Q: What does r2SCAN give for O_i at the 52.2° Σ75 (3 -4 0)/(2 -11 10) asymmetric GB in RuAl (CsCl type) (site no. 41 of 127 in order of increasing energy from a machine-learning potential, 0.75 solutes per nm²) (remark: not checked against measurements)?
A: The segregation energy from its most stable site in bulk RuAl (negative if bound) is -0.46 eV.